Computed values

## orthorhombic cesium strontium chloride [Pnma]
r²SCAN+rVV10 results
formation energy per atom: -2.7 eV/atom

## TaHSe [R-3m]
rev-vdW-DF2 results
crystallographic density D_x: 9.92 g/cm^3
signed distance to the hull of all other phases (positive above): 88 meV/atom
density of states at the Fermi level: 0.41 per eV per atom

## GeSiTe3 [P-1]
HSE06 hybrid DFT results
calculated smallest valence-to-conduction band separation at the same k-point: 1.82 eV
calculated band-gap energy (incl. SOC): 1.73 eV

## Sr2O2F2 [C2/m], start: r²SCAN
G0W0@r²SCAN results
minimum direct gap from r²SCAN-based G₀W₀: 6.96 eV
energy difference between the lowest direct and fundamental quasiparticle gaps (G₀W₀, r²SCAN starting point): 0.37 eV

## Ta2GeB [P63/mmc]
r2SCAN meta-GGA results
atomic volume: 15 Å^3/atom

## TiS3 (titanium trisulfide) [P21/m]
HSE06 hybrid DFT results
calculated E_gap: 1.1 eV
expt.: band gap 1.3 eV

## TiFe31Pd32 [I4/mmm]
r2SCAN meta-GGA results
shear modulus G: 73 GPa
modulus of elasticity in tension: 192 GPa

## Sc3MnO6 [R-3]
r2SCAN meta-GGA results
remark: the magnetic order is undecided
net spin moment: 0.4 μB per atom

## wolframite-type indium vanadate
HSE06 hybrid DFT results
calculated E_gap: 3.0 eV

## Al2CoFe4 (10-11) [R-3m]
r2SCAN meta-GGA results
surface energy σ: 2.3 J m⁻²

## AlPr2Te [Cmcm]
r2SCAN meta-GGA results
atomic volume: 31 Å^3/atom

## BeZn2O3 [Imm2]
TASK results
calculated TASK band gap indirectness (E_dir − E_g): 0.00 eV

## Sr2Ta5O9 [P4/mmm], (001) surface
RPBE results
ΔE_H (RPBE): -1.00 eV

## ZrPtZn [Pnma]
r2SCAN meta-GGA results
atomic volume: 17 Å^3/atom

## OsSc3C4 [Immm]
r2SCAN meta-GGA results
net spin moment: 0.0 μB per atom

## Au8Cu4Sr [I4/mmm]
r2SCAN meta-GGA results
atomic volume: 17 Å^3/atom

## GdNa2Cl5 (101) [Pnma]
r2SCAN meta-GGA results
surface energy σ: 0.2 J m⁻²

## CdBeSi2As4 [I-4]
r²SCANh results
net spin moment: 0.0 μB per atom

## Nb12Bi3SbO36 [Cm]
r²SCANh results
calculated band-gap energy (incl. SOC): 3.21 eV
crystallographic density D_x: 5.91 g/cm^3
signed distance to the hull of all other phases (positive above): 19 meV/atom

## PdSrSi (10-12) [P63/mmc]
r2SCAN meta-GGA results
surface energy σ: 0.8 J m⁻²

## Hg3TeI4 [Cc], (132) surface
r²SCAN+rVV10 results
semilocal EA: 4.57 eV
VBM depth below vacuum (semi-local functional): 6.20 eV

## YB2C2 (112) [P4/mbm]
r2SCAN meta-GGA results
surface energy σ: 1.9 J m⁻²

## tri-α-PbO2-type zinc tantalate
r2SCAN meta-GGA results
formation energy per atom: -2.8 eV/atom

## Bi2O2Se (bismuth oxyselenide) [I4/mmm], F-for-O substitution
a hydrogen-like model (on r²SCAN's band mass) results
remark: a hydrogen-like estimate
E_C − E_D (HSE06): 0.00 eV
HSE06 ionization energy of the deepest defect level, measured from the nearer band edge: 0.00 eV

## Ag24SbO4(PO4)7 [I23]
r²SCANh results
net spin moment: 0.0 μB per atom

## MnCdSb [P4/nmm]
r2SCAN meta-GGA results
maximum atomic magnetic moment μ_max: 3.97 μB
magnetization: 0.00 T
magnitude of the spin polarization at the Fermi level: 0.00 %
energetic preference for ferromagnetism over the lowest-lying alternative ordering: -44 meV per magnetic atom

## Zn16CaBa7O24 [Fmmm]
r²SCANh results
calculated band-gap energy (incl. SOC): 2.90 eV
crystallographic density D_x: 6.47 g/cm^3
signed distance to the hull of all other phases (positive above): 43 meV/atom

## SnSr3 [Pm-3m]
r2SCAN meta-GGA results
atomic volume: 38 Å^3/atom

## HgAsP [R3m]
HSE06 hybrid DFT results
calculated E_gap: 0.9 eV

## GaNi8As2 [Immm]
r²SCAN+rVV10 results
crystallographic density D_x: 9.03 g/cm^3
signed distance to the hull of all other phases (positive above): 33 meV/atom
cohesive energy E_c: 4.63 eV/atom
density of states at the Fermi level: 0.48 per eV per atom

## AlCo2Si (110) [Fm-3m]
the study of adsorption in BEEF-vdW (on RPBE's structures) results
BEEF-vdW error estimate for E_ads(O): 0.29 eV

## AuFe53 [R32]
r2SCAN meta-GGA results
atomic volume: 12 Å^3/atom